Simulation summary

crystal & symmetry & case & theory & surface formation energy [J/m2] \\
\hline
TaSiC2 & R3m & (11-20) surface, 4.8 Å film & PBEsol & 2.1 \\